Computed values

## SrMg$_3$(CO$_3$)$_4$ (No. 155)
r2SCAN results
in-plane electron effective mass m*$_{ab}$: 1.6 mₑ
electron effective mass along c: 2.5 mₑ

## CeNbO$_4$Cl (No. 12)
r2SCAN results
occupation n_2p per O atom: 4.7
DOS-weighted average of E − E$_{VBM}$ over occupied O 2p states: -2.15 eV
occupation n_3p per Cl atom: 5.4
DOS-weighted average of E − E$_{VBM}$ over occupied Cl 3p states: -0.95 eV